DFT results

[DFT (LDA)] nickel(II) chromite (NiCr₂O₄) (Fd3̄m), uniaxially strained by -2.25% along [001], zero transverse strain: net spin moment = 0.6 μ_B/atom; vs measured: unstrained NiCr2O4 (spinel, Fd-3m): saturation moment per atom 0.043 μB